{"compound": "vanadium aluminum carbide (V2AlC)", "space_group": "P6_3/mmc", "system": "interstitial molybdenum diffusion", "method": "DFT-r2SCAN", "Mo magnetic moment in the lowest-energy configuration [Bohr magnetons]": 0, "defect relaxation volume in the ground state [Å3]": 18.3, "shortest Mo-Al distance in the lowest-energy state [Å]": 2.45, "shortest Mo-V distance in the lowest-energy state [Å]": 2.62}